Calculated properties

An O atom (bonded to 1 In, 1 Ga and 1 Zn; 3.20 Å from the defect) at an O vacancy holding one H (charge -1; as H on metal; the missing O was bonded to 2 Ga and 1 Zn; nearest metals Ga at 1.5 Å, Ga at 1.6 Å, Zn at 2.0 Å, Ga at 3.5 Å and Zn at 3.5 Å) in a-In–Ga–Zn–O with cation ratio In:Ga:Zn = 1:3:2 was studied in LAK on r²SCAN geometries (remark: such values missed their lab check; a learned potential made the glass; metals trap two of the electrons, and in HSE06 such forms are almost never as stable as charge +1), where its ¹⁷O QCC (C_Q) equals 5.07 MHz.